First-principles data

| crystal | system | theory | remark | surface-normal component of the infrared intensity per cell [km/mol] |
|---|---|---|---|---|
| α-cristobalite SiO2(101) with a single-silanol density of 4.9 nm⁻² | band of the Si-O stretch of OH bonded to Hf and Si (mixed with the motion of the slab's own bonds; one mode per cell) at the reacting site after the step O-HfCl3* + NH3 → O-HfCl2(NH2)* + HCl (earlier: HfCl4 binds at O-H and loses Cl as HCl), simulation cell of 1.6 nm² | DFT (PBEsol) | not checked against measurements; the product may have lower forms | 58 |
| clean Si(111)-2×2 with adatoms | band of the rock of SiH3 bonded to Si (2 modes per cell) at the reacting site after the step Si2H6(g) → Si2H5* + H* (at an adatom and the nearest rest atom (bare Si and bare Si)), simulation cell of 1.5 nm² | DFT (PBEsol) | not checked against measurements; the product may have lower forms | 12 |